Crystal	Case	Theory	Remark	Thermochemical threshold energy at 0 K [eV]
gas-phase dissociative ionization e⁻ + ZrMe2 → ZrMe + CH3⁺ + 2 e⁻	-	r²SCAN-D4//ωB97X-D3(BJ)	not checked against measurements; a ground state's spin is unsure	13.10
gas-phase dissociative electron attachment e⁻ + CrO2H(OiPr) → CrO2(OiPr)⁻ + H	-	r²SCAN-D4//ωB97X-D3(BJ)	not checked against measurements; the double hybrid and the other functionals disagree	0.28
gas-phase dissociative electron attachment e⁻ + Ru(CO)3(NCMe) → Ru(CO)3⁻ + MeCN	NCMe: acetonitrile	B2GP-PLYP-D3(BJ)//ωB97X-D3(BJ)	not checked against measurements	-0.41
the gas-phase dissociative electron attachment e⁻ + Ge(OEt) → Ge + OEt⁻	-	CCSD(T)//ωB97X-D3(BJ)	not checked against measurements; an atom's spin-orbit lowering may be too small	2.06
the gas-phase dissociative ionization e⁻ + Mo(N2) → Mo + N2⁺ + 2 e⁻	-	PBE0-D3(BJ)//ωB97X-D3(BJ)	not checked against measurements	15.75
gas-phase dissociative electron attachment e⁻ + GeMe3Et → GeMe3 + C2H5⁻	-	r²SCAN-D4//ωB97X-D3(BJ)	not checked against measurements	3.41
gas-phase dissociative ionization e⁻ + InH2Me → InHMe + H⁺ + 2 e⁻	-	B2GP-PLYP-D3(BJ)//ωB97X-D3(BJ)	not checked against measurements	16.51
gas-phase negative ion formation via e⁻ + TiCl(NH2) → Ti(NH2) + Cl⁻	-	ωB97M-V//ωB97X-D3(BJ)	not checked against measurements	1.50
gas-phase dissociative electron attachment e⁻ + AlH2(nPr) → AlH2 + nPr⁻	-	CCSD(T)//ωB97X-D3(BJ)	not checked against measurements	3.31
reaction SnCl(OH)(g) + e⁻ → SnCl⁺(g) + OH⁻(g) + e⁻	-	r²SCAN-D4//ωB97X-D3(BJ)	not checked against measurements	9.58
the gas-phase dissociative electron attachment e⁻ + ZnMe(iPr) → Zn(iPr) + CH3⁻	-	ωB97M-V//ωB97X-D3(BJ)	not checked against measurements	2.98
the gas-phase dissociative ionization e⁻ + MnF2 → MnF⁺ + F + 2 e⁻	-	B2GP-PLYP-D3(BJ)//ωB97X-D3(BJ)	not checked against measurements	13.52